DFT results

Crystal & Symmetry & System & Method & Mean distance from Mn to its 8 nearest neighbours [Å] & Mean distance from Co to its 8 nearest neighbours [Å] \\
\hline
CoMnW$_4$Ti$_2$ & P2$_1$/m, no. 11 & 2 + 2 superlattice & DFT-PBEsol & 2.606 & 2.623 \\